Calculations on NdYbS3 in Cmcm with DFT-r2SCAN yield a net moment μ_net not counting the neodymium 4f electrons of 0.00 μB per formula unit.